Simulation summary

At the r2SCAN+rVV10//rev-vdW-DF2 level, the reaction Ru(C6H6)(tmm)* + O* → Ru(CH2C(CH)CH2)(C6H6)* + OH* on Ru(0001) precovered with 10.1 O per nm² (1.59 nm² cell, tmm: trimethylenemethane) (remark: the same calculation in rev-vdW-DF2 missed its lab check on clean surfaces' barriers) shows a reaction barrier referenced to the separately adsorbed reactants of 1.08 eV. According to r2SCAN+rVV10, Mn4 adsorbed on single-layer 1T-PtSe2 (remark: this method missed its lab check; reactions weren't searched for, so a lower one may exist) has an energy of the surface-bond-breaking configuration relative to the lowest-energy intact configuration of -6.15 eV. According to r2SCAN, Bi substituting for Ti (BiTi) in PZT 50/50 [#160] (remark: this charge state isn't settled) has a Q_Bader(Bi), q = +1 of 2.73 e and a Q_Bader(Bi), q = -1 of 1.99 e. At the HSE06 level, Ti substituting for Hf paired with Sn substituting for Hf (TiHf–SnHf) in monoclinic hafnia (charge -1, spin 1/2, about C1 symmetry, nucleus: O with 3 Hf at 2.11 to 2.22 Å and 1 Ti at 2.19 Å, 2.19 Å from the atom with the most spin) (remark: the sign means little, as η is near 1) shows a ¹⁷O CQ of 0.62 MHz and an asymmetry of the EFG tensor of 0.95. At the PBEsol ΔSCF on r2SCAN geometries level, Ge substituting for Si paired with F substituting for C (GeSi–FC) in 4H-silicon carbide (4H polytype, charge +1, on the C site with 4 Si at 1.89 Å and the Si site with 4 C at 1.89 to 1.90 Å, atom: C with 3 Si at 1.88 to 1.91 Å and 1 Ge at 2.05 Å, 2.0 Å from the defect) (remark: such values missed their lab check) shows a C 1s BE shift referenced to the same crystallographic site in the pristine host of 0.48 eV and a C 1s core-level shift with respect to the site-averaged pristine bulk value of 0.51 eV. According to rev-vdW-DF2//r2SCAN+rVV10, acetic acid adsorbed on Si(111), with one OH on each top Si atom (associative (non-dissociative) adsorption at 0.87 nm⁻²) (remark: not checked against measurements; an idealized termination) has an adsorption energy, defined as E(adsorbate/surface) − E(surface) − E(free adsorbate) of -0.75 eV. At the RPBE level, Cu substituting for Si at the Σ3 (112)[1-10] symmetric tilt grain boundary of fluorite CoSi2 (number of solute atoms per unit GB area = 0.96 nm⁻²) (remark: not checked against measurements) shows a segregation energy from the same sort of site in bulk CoSi2 (negative if bound) at the most stable site of -1.06 eV. According to LC-ωPBE-D3(BJ)/SMD//B3LYP-D4, the aqueous cleavage of the Si-O bond of Si(OH)3-OAs(OH)2 (a cluster model of arsenic-doped oxide) by F⁻ with NH4⁺ (associative mechanism, 3 additional explicit waters, preformed etchant complex at 1 mol/L) (remark: this method missed its lab check) has an activation free energy at 25 °C (largest rise from the reactants or any earlier minimum) of 51.8 kJ mol⁻¹ and a log10 of the per-bond transition state theory rate in s⁻¹ at 25 °C with 1 M preformed etchant complex of 3.7.